Simulation summary

interstitial H in amorphous InGaZnO4 of low density (5.53 g/cm³), Fermi level at the conduction band minimum, against ½H2 by HISS (remark: a learned potential made the glass; not checked against measurements) -> standard deviation of the defect formation energy across sites (q = +1) 0.29 eV, SD over sites of the formation energy E_f in the -1 charge state (non-hydride configurations excluded at -1) 0.34 eV
Ti at the coincidence-site interface formed by Ru(0001) and low (α) quartz SiO2(0001) with O termination, substituting on the most open Ru site, one solute atom per 0.82 nm², matched at 13:4 surface cells, rotated by 13.9°, SiO2 strained by -0.9% and -0.9% by DFT (r2SCAN) (remark: not checked against measurements; an idealized interface, with no sites tried inside the SiO2; a lower, rearranged form isn't counted; the solute relaxes over 1 Å off that site) -> E_seg vs. substitutional solute in bulk Ru (E_seg < 0: segregation favored) -2.54 eV